Simulation summary

* P63mc phase of InN incorporating 2.0×10²¹ O atoms per cm³ in place of 6.25% of its N atoms, neutral dopants in a periodic supercell, undoped r2SCAN lattice parameters, without SOC: TASK on r2SCAN geometries (remark: the same calculation in HSE06 missed its lab check) ε_F − ε_v 2.406 eV, blue shift of the absorption edge 2.095 eV, optical (conductivity) effective mass of electrons 0.525 mₑ, bare plasma frequency ω_p 2.30 eV